Computed values

Formula	Symmetry	System	Method	Remark	Lowest zone-center optical phonon frequency (negative if imaginary) [cm^-1]
SnSi11	Cm	-	GFN1-xTB (tight binding)	-	54.46
monoclinic IrTi2HfSi4	Pm	-	MACE-MPA-0 (machine-learned potential)	-	44.69
ZrGeSi2N4O2	P1	-	MACE-MPA-0 (machine-learned potential)	-	97.58
GaBP2	R3m	+2% biaxial strain in the (0001) plane, other dimensions held	PET-OMAD-S (machine-learned potential)	-	119.2
monoclinic NiTiZr2Si4	Pm	-	PET-OMat-S (machine-learned potential)	-	101.8
ZnSiO3	C2/m	-	rigid-ion Morse (force field)	doubtful: it relaxed to a cell whose proportions differ from the given one's by over 8%	101.5
orthorhombic GaIn3PSb3	Pmm2	-	PET-OMAD-S (machine-learned potential)	-	35.98
orthorhombic Mg4SSe2Te	Amm2	-	PET-OMAD-S (machine-learned potential)	-	35.55